Mo(110), with half a layer of O in threefold hollows (2×1), surface Mo atom (bonded to 2 O and 10 Mo, and to N of the adsorbate; 1.1 Å below the adsorbate-free surface's top heavy atom) beside the adsorbed product of the step N2H4 → NHNH2* + H* (N2H4 dissociates at a bond to H), coverage 0.89 per nm²; r2SCAN ΔSCF on r2SCAN+rVV10 geometries (remark: the product may have lower forms); core-level Mo 3d5/2 binding energy (from the Fermi level, calibrated to one measured line): 228.33 eV; core-level Mo 3d5/2 binding-energy shift (relative to the substrate's own line): 0.43 eV; initial-state part of the Mo 3d5/2 shift (relative to the substrate's own line): 0.49 eV; final-state (screening) part of the Mo 3d5/2 shift (relative to the substrate's own line): -0.06 eV
Si(111) slab with every first-layer Si singly terminated by H, Mo atom (in Cl2HMoO2; bonded to 2 O, H and 2 Cl, and to Si of the surface) of reacted MoO2Cl2 (split into Cl2MoO (on H and Si) and O (on Si)), coverage 0.87 × 10¹⁴ cm⁻²; PBEsol ΔSCF on r2SCAN+rVV10 geometries (remark: its lab check passed, but had no case like this; its calibration, in a metal, may not carry over; other products may be lower; less sure, as electrons probably drifted into a level that the hole pulls down; less sure for a transition metal in a compound); core-level Mo 3d5/2 binding energy (from the vacuum level of the adsorbate-free surface, calibrated to one measured line): 234.45 eV